DFT results

| Formula | Symmetry | Functional | Remark | Magnetization M [μB/atom] |
|---|---|---|---|---|
| lanthanum iridium selenide (La4IrSe3) | Cmmm | r2SCAN+rVV10 | - | 0.00 |
| lanthanum copper tungsten oxide (LaCuW2O8) | P-1 | HSE06 | - | 0.00 |
| mercury cadmium zinc telluride (HgCd3Zn8Te12) | P1 | HSEsol | - | 0.00 |
| sodium palladium sulfide (NaPd3S4) | Pm-3n | r²SCAN | - | 0.00 |
| Hf4SiC2 | Cmcm | PBEsol | - | 0.00 |
| Ta2Mn3Ir intermetallic | P63/mmc | r²SCAN | - | 0.00 |
| gallium iridium oxide (GaIr2O6) | P321 | r²SCAN | the magnetic order is undecided | 0.00 |
| KPt5 intermetallic | P6/mmm | r²SCAN | - | 0.00 |
| Sc6FeAs2 | P-62m | PBEsol | - | 0.00 |
| Na5Au4Zn4 intermetallic | I4/m | r²SCAN | - | 0.00 |
| La15ScSi24O72 | P1 | r²SCAN | - | 0.00 |
| γ-Fe2WO6 | - | r²SCAN | - | 0.00 |
| BiO(CH4N2)(CH4PO3N2)(CH5PO3N2)2(OH)2 | P1 | HSE06+D3 | - | 0.00 |
| yttrium chromate(V) | I41/a | r²SCAN | the magnetic order is undecided | 0.17 |
| Ba4Cu intermetallic | C2/m | r2SCAN+rVV10 | the magnetic order is undecided | 0.07 |
| Rb2RuO4 | Pnma | r²SCAN | - | 0.00 |